a free-standing (111) film of 5 cation layers cut from polar orthorhombic (Pca21) Hf0.5Zr0.5O2, polar axis c, Hf and Zr in alternate planes, at +1.5% biaxial strain, bare
functional: one-shot HSE06 on r²SCAN+rVV10 orbitals and geometries
remark: not checked against measurements
energy of the equally strained parent crystal relative to the unstrained bulk monoclinic (P21/c) phase: 82.1 meV per cation